{"formula": "LaAsP", "sg": "P21/c", "case": "(001) surface, 10.1 Å film", "xc": "GGA-PBEsol", "specific surface energy [J m⁻²]": 1.07}
{"formula": "Ba₃W₂O₉", "sg": "R3̄c", "case": "cerium atom occupying a tungsten lattice site, 1 in every 4 substituted", "xc": "optPBE-vdW", "theoretical maximum gap around the Fermi energy [eV]": 2.018, "theoretical energy gap between occupied and unoccupied states [eV]": 0.252}
{"formula": "Co₈B₃C", "sg": "C2/m", "xc": "r²SCAN", "mean atomic volume [A^3/atom]": 9.1}
{"formula": "MgMoF₆", "sg": "C2/m", "case": "oxygen atom occupying a fluorine lattice site (site 1 of 2), 1 in every 24 substituted", "xc": "rVV10", "ΔE_sub [eV]": 0.21}
{"formula": "Nb₂Mo₂O₁₁", "sg": "R3̄m", "case": "tungsten atom occupying a molybdenum lattice site, 1 in every 4 substituted", "xc": "HSE06+D3(BJ)", "remark": "doubtful: it includes the strain energy of another functional's geometry", "ΔE_sub [eV]": -0.60}
{"formula": "wolframite-type ScTaO₄", "sg": "P2/c", "case": "iridium atom occupying a tantalum lattice site, with 25% iridium", "xc": "OFR2", "net magnetic moment of the simulation cell (spin only) [Bohr magnetons]": 1.999, "largest local spin magnetic moment μ_spin [Bohr magnetons]": 1.046}
{"formula": "La₂Co₄SiGeN₂", "sg": "Amm2", "xc": "GGA-PBEsol", "D(E) averaged from about 0.4 eV below to about 0.4 eV above E_F [states/eV per atom]": 0.796, "degree of spin polarisation around E_F [%]": 6.32, "Voigt–Reuss–Hill shear modulus [GPa]": 77.64, "E_VRH [GPa]": 201.2, "highest Γ-point phonon frequency of the simulation cell [cm⁻¹]": 754.0, "largest local spin magnetic moment μ_spin [Bohr magnetons]": 0.335}
{"formula": "Rb₂CaZn₂Se₄ (010) surface", "sg": "C2/m", "case": "slab thickness = 4.1 Å", "xc": "SevenNet-l3i5 (machine-learned potential)", "specific surface energy [J m⁻²]": 0.25}
{"formula": "Cd3Zn2S2Te3", "sg": "Imm2", "case": "neutral Te-on-Zn antisite (next to 4 Te), 30-atom cell", "xc": "r²SCAN", "mean outward relaxation of the nearest neighbours around the defect [angstrom]": 0.354, "maximum atomic displacement in the host lattice [angstrom]": 0.654}
{"formula": "NbRuCo", "case": "film with its surfaces parallel to the (112̄0) planes, around 8 angstroms thick, outermost cobalt swapped out for nickel", "xc": "GGA-PBEsol", "avg. NN distance r_NN [angstrom]": 2.461, "thickness between the outermost atoms [angstrom]": 6.346, "nearest-neighbour distance from a substitution site to the rest of the slab [angstrom]": 2.412}
{"formula": "HfTi3C2N2", "sg": "P4/mmm", "case": "neutral Hf-on-Ti antisite (next to 4 C and 2 N), 32-atom cell, from the pure elements", "xc": "PET-OMat-S (machine-learned potential)", "E_form [eV]": -0.09}
{"formula": "Mg₄La₂PtAg (010) surface", "sg": "Amm2", "case": "slab thickness = 6.6 Å", "xc": "r2SCAN+SOC", "theoretical band gap E_g [eV]": 0.00}
{"formula": "Ge₃Si₂C (112̄0) surface", "sg": "P3m1", "case": "slab thickness = 3.7 Å", "xc": "r2SCAN+rVV10", "theoretical smallest valence-to-conduction band gap at the same k-point [eV]": 0.898}
{"formula": "MgLaAgSi₂", "sg": "I4̄m2", "case": "neutral silver on the lanthanum site, 25-atom supercell, referenced to the pure elements", "xc": "PET-OMAD-S (machine-learned potential)", "E_form [eV]": 3.48}
{"formula": "TiSnPtS₆", "sg": "R3", "case": "isolated sheet, 1 monolayer", "xc": "r2SCAN+D3(BJ)", "electron effective mass m* [m_0]": 0.97}
{"formula": "InGaS2", "sg": "P21/m", "case": "(010) surface, 7.3 Å film", "xc": "HSE", "theoretical band gap E_g [eV]": 2.36}
{"formula": "Cs2TeI4", "sg": "I4/mmm", "case": "(101) surface, 19.3 Å film", "xc": "HISS", "EA [eV]": 2.98}
{"formula": "Bi2S3", "sg": "R-3c", "case": "(0001) surface, 12.4 Å film", "xc": "PBEsol+D3(BJ)", "EA [eV]": 3.59}
{"formula": "Mg₂Si (101̄0) surface", "sg": "P6̄2m", "case": "slab thickness = 12.2 Å", "xc": "rev-vdW-DF2", "D(E) averaged from about 0.2 eV below to about 0.2 eV above E_F [states/eV per atom]": 0.262}
{"formula": "Mo2Se3Te", "sg": "P3m1", "case": "neutral Se vacancy (site 1 of 3), 24-atom cell, from the pure elements", "xc": "LDA", "remark": "doubtful: it includes the strain energy of another functional's geometry", "E_form [eV]": 3.53}
{"formula": "Nb₄IrPd₃Si₄", "sg": "Pm", "case": "aluminum atom occupying a silicon lattice site (site 4 of 4), 1 in every 8 substituted", "xc": "r²SCAN", "D(E) averaged from about 0.4 eV below to about 0.4 eV above E_F [states/eV per atom]": 0.480}
{"formula": "Mg2IrZn2", "sg": "C2/c", "xc": "MS-B86bl", "D(E) averaged from about 0.4 eV below to about 0.4 eV above E_F [states/eV per atom]": 0.338}
{"formula": "Pt₂Te (0001) surface", "sg": "P6₃/mmc", "case": "slab thickness = 4.3 Å", "xc": "HSE", "remark": "doubtful", "work function φ [eV]": 4.78}
{"formula": "Ga₅Al₃As₈", "sg": "R3m", "xc": "HSEsol", "theoretical maximum gap around the Fermi energy [eV]": 1.539, "theoretical energy gap between occupied and unoccupied states [eV]": 1.539}